amorphous Fe51P23Co18B8
functional: DFT (r2SCAN)
remark: a learned potential made the glass; this method failed its lab check
phonon thermal conductivity at 300 K: 0.79 W m⁻¹ K⁻¹